Calculated properties

PET-MAD-S 1.6 (machine-learned potential) run on monoclinic Si₂PN in No. 10 finished: alloy formation enthalpy from the Pnnm parent compounds SiN and SiP = 253.7 meV/atom